Computed values

Crystal  Symmetry  Method  Mean atomic volume of the structure optimised with a machine-learned potential and not with DFT [Å³ per atom]  Formation energy from a machine-learning potential on its own relaxed structure without DFT relaxation [eV per atom]  Machine-learned force field energy above the hull of competing phases (MLFF-optimised geometry, not optimised by DFT) [meV per atom]
KBa2Ge2  P4/mbm, No. 127  a learned potential, on a structure that the potential relaxed and DFT didn't  36.14  -0.389  156
Li2Lu2YNi2  Cmmm  a learned potential, on a structure that the potential relaxed and DFT didn't  21.08  -0.149  134
Nb4CoGe  P4/mcc, No. 124  a learned potential, on a structure that the potential relaxed and DFT didn't  16.16  -0.279  38
LiPd2Cu  R-3m, No. 166  a learned potential, on a structure that the potential relaxed and DFT didn't  13.37  -0.240  64
Lu7Y2Pd6Cu  C2/m, No. 12  a learned potential, on a structure that the potential relaxed and DFT didn't  22.06  -0.750  18
LaRh2Zn2  I4/mmm, No. 139  a learned potential, on a structure that the potential relaxed and DFT didn't  18.35  -0.532  93
MgZr6CdAl2  Cmmm, No. 65  a learned potential, on a structure that the potential relaxed and DFT didn't  20.74  -0.238  33
Ca3BiO  Pm-3m  a learned potential, on a structure that the potential relaxed and DFT didn't  22.56  -1.670  178
Ca2NiSi2O7  P-421m, No. 113  a learned potential, on a structure that the potential relaxed and DFT didn't  12.66  -2.989  65
AlSbF6  R-3, No. 148  a learned potential, on a structure that the potential relaxed and DFT didn't  13.33  -3.052  122
YInSb2O8  C2/m, No. 12  a learned potential, on a structure that the potential relaxed and DFT didn't  12.64  -2.232  47
SrPd2Zn2  I4/mmm, No. 139  a learned potential, on a structure that the potential relaxed and DFT didn't  19.71  -0.547  60